Simulation summary

Task: estimate the r2SCAN with HSE06's shift result for B29.2Al14.4O38.3N18 glass (remark: a learned potential made the glass).
Answer: computed Tauc gap 5.24 eV and refractive index at 633 nm 1.670

Q: What does r2SCAN with HSE06's shift give for Al12Hf11.7Ti11.7O64.7 glass (remark: a learned potential made the glass)?
A: The computed Tauc gap is 4.22 eV and the refractive index at 633 nm is 2.076.

Task: estimate the r2SCAN with HSE06's shift result for amorphous Hf91Ti9 oxide (remark: a learned potential made the glass).
Answer: computed Tauc gap 4.53 eV and refractive index at 633 nm 2.093

Task: estimate the r2SCAN with HSE06's shift result for Si22.7B17.8O34.5N25 glass (remark: a learned potential made the glass).
Answer: computed Tauc gap 5.00 eV and refractive index at 633 nm 1.689

Q: What does r2SCAN with HSE06's shift give for Hf17.5Si8.4Ba5.3Ti3.9O64.9 glass (remark: a learned potential made the glass)?
A: The computed Tauc gap is 4.46 eV and the refractive index at 633 nm is 1.892.

Task: estimate the r2SCAN with HSE06's shift result for Hf23.8Al7.9Zr5.5Si2.4O30.8N29.6 glass (remark: a learned potential made the glass).
Answer: computed Tauc gap 3.22 eV and refractive index at 633 nm 2.376

Q: What does r2SCAN with HSE06's shift give for Hf21.1Si13.7La4.3O30.4N30.4 glass (remark: a learned potential made the glass)?
A: The computed Tauc gap is 3.82 eV and the refractive index at 633 nm is 2.228.

Q: What does r2SCAN with HSE06's shift give for Ta20.4Si6Te3.6O70.1 glass (remark: a learned potential made the glass)?
A: The computed Tauc gap is 4.62 eV and the refractive index at 633 nm is 1.964.

Q: What does r2SCAN with HSE06's shift give for Hf29.9Al4.1O66 glass (remark: a learned potential made the glass)?
A: The computed Tauc gap is 5.41 eV and the refractive index at 633 nm is 2.068.

Q: What does r2SCAN with HSE06's shift give for Si22.4P5.2Sr4.8Al2.1O65.6 glass (remark: a learned potential made the glass)?
A: The computed Tauc gap is 6.99 eV and the refractive index at 633 nm is 1.531.

Task: estimate the r2SCAN with HSE06's shift result for amorphous Ge31Sb14Se55 (remark: a learned potential made the glass; this method failed a lab check: Tauc gap, between like materials).
Answer: computed Tauc gap 1.02 eV

Q: What does r2SCAN with HSE06's shift give for amorphous Al76Zr15Sr9 oxynitride with 6% N (remark: a learned potential made the glass)?
A: The computed Tauc gap is 5.06 eV and the refractive index at 633 nm is 1.797.